First-principles data

Crystal & Symmetry & Theory & Remark & Magnetic moment [μB/atom] \\
\hline
orthorhombic Rb3LaSb2 & Ibam, #72 & r2SCAN+rVV10 & - & 0.0 \\
cubic Ti6Ni16Si7 & Fm-3m, #225 & r2SCAN meta-GGA & - & 0.0 \\
tetragonal VMoF6 & P4/mmm, #123 & r2SCAN+U+rVV10 & - & 0.0 \\
monoclinic Mg2AlV2O6 & C2/m, #12 & r2SCAN+rVV10 & - & 0.0 \\
PbSO4 & Pmn21 & r2SCAN+rVV10 & - & 0.0 \\
Na3Mn2O4 & C2 & r2SCAN meta-GGA & the magnetic order is undecided & 0.1 \\
rhombohedral Sr3ZrAs2S2 & R-3m, #166 & HSE06 hybrid DFT & - & 0.0 \\
orthorhombic rubidium difluorophosphate (RbPO2F2) & Pnma, #62 & r2SCAN meta-GGA & - & 0.0 \\
cubic Tl2ReI6 & Fm-3m, #225 & r2SCAN+rVV10 & - & 0.0 \\
tetragonal Ca2Hf2Si2C & I4/mmm, #139 & r2SCAN meta-GGA & - & 0.0 \\
triclinic molybdenum(II) chloride (MoCl2) & P-1, #2 & r2SCAN+U+rVV10 & - & 0.0 \\
orthorhombic Li2MnN3 & Cmc21, #36 & r2SCAN meta-GGA & - & 0.0 \\